## (110) tetragonal Sc5Sb4S surface in I4/mmm, tetragonal, 11.4 Å film
optB88-vdW results
workfunction: 4.27 eV